Calculations on the vacancy–Na complex (VO–NaMg) in MgO (magnesium monoxide) (charge 0, spin 1/2, about C4v symmetry, nucleus: Mg with 5 O at 2.02 to 2.10 Å, 3.13 Å from the atom with the most spin, mean of 4 alike) with HSE (remark: the isotropic part lacks core polarization) yield a ²⁵Mg A-tensor eigenvalue closest to zero of -10.7 MHz, a ²⁵Mg principal hyperfine coupling constant of intermediate magnitude of -10.7 MHz and a largest-magnitude principal value of the ²⁵Mg hyperfine tensor of -15.0 MHz.